We ran DFT (r2SCAN) on V5Ge2B (#140) and found that its density is 6.88 g/cm³, its energy above competing phases is 49 meV/atom, its cohesive energy is 5.16 eV/atom and its states at Fermi level is 0.54 per eV per atom.
We ran DFT (r2SCAN) on LiMg2Ga (#225) and found that its density is 2.88 g/cm³, its energy above competing phases is 3 meV/atom, its cohesive energy is 2.16 eV/atom and its states at Fermi level is 0.22 per eV per atom.